DFT results

With PBE+U, we obtain for Cr3AgYO8 (P3m1, trigonal) a heat of formation of -2.10 eV per atom.

Calculations on Pb2SnCGe2 (P3m1, trigonal) with PET-OMat-S (machine-learned potential) yield a heat of formation of 0.70 eV per atom.

With MACE-MPA-0 (machine-learned potential), we obtain for Ni3PdGeSi3 (Pm, monoclinic) a heat of formation of -0.46 eV per atom.

With r2SCAN, we obtain for Zn17Th2 (R-3m, rhombohedral) (remark: doubtful: it includes the strain energy of another functional's geometry) a heat of formation of -0.25 eV per atom.

With PBE, we obtain for ScLiCs2Cl6 (R-3m, rhombohedral) (remark: doubtful: it includes the strain energy of another functional's geometry) a heat of formation of -2.12 eV per atom.

Calculations on ScPtZn (Cmcm) with PBEsol yield a heat of formation of -0.93 eV per atom.

With PET-OMat-S (machine-learned potential), we obtain for HfCoNiSi2 (C2) a heat of formation of -0.74 eV per atom.

Calculations on LiNbO3-type FeGaO3 (R3c, rhombohedral) with SCAN (remark: not the ground state; doubtful: it includes the strain energy of another functional's geometry) yield a heat of formation of -1.84 eV per atom.

Calculations on θ-Ni2Si (P6_3/mmc, hexagonal) with PET-OMat-S (machine-learned potential) yield a heat of formation of -0.50 eV per atom. In experiments on Ni2Si (orthorhombic, Pnma), the formation enthalpy is -34.1 kcal/mol (298 K).

With MACE-MPA-0 (machine-learned potential), we obtain for W3NbS8 (Cmcm, orthorhombic) (remark: doubtful: it includes the strain energy of another functional's geometry) a heat of formation of -0.82 eV per atom.

With r2SCAN, we obtain for Hf4VCN4 (R3m) (remark: doubtful: it includes the strain energy of another functional's geometry) a heat of formation of -1.66 eV per atom.

Calculations on ZrGeO4 (P-4m2, tetragonal) with SevenNet-l3i5 (machine-learned potential) yield a heat of formation of -2.22 eV per atom.

Calculations on TiK3F7 (P4/mbm, tetragonal) with PBE yield a heat of formation of -3.15 eV per atom.

Calculations on Ga2Al5 (C2/m) with PET-OMAD-S (machine-learned potential) yield a heat of formation of 0.01 eV per atom.

Calculations on klockmannite CuSe (P63/mmc) (started as P63/mmc) with PET-MAD-S 1.6 (machine-learned potential) (remark: doubtful: it includes the strain energy of another functional's geometry) yield a heat of formation of -0.18 eV per atom. In the lab, it shows a formation enthalpy of -39.5 kJ/mol (α, 298.15 K, direct synthesis calorimetry).

Calculations on Mo4SSeTe6 (Pm, monoclinic) with PET-MAD-S 1.6 (machine-learned potential) (remark: doubtful: it includes the strain energy of another functional's geometry) yield a heat of formation of -0.42 eV per atom.